First-principles data

crystal  space group  theory  remark  energy of mixing from Na3WO3F3 and Li3WO3F3 in the R3 structure [meV/atom]
WLiNa2O3F3  R3  DFT-PBEsol  doubtful: the cell and its end members may not have kept one structure  8.591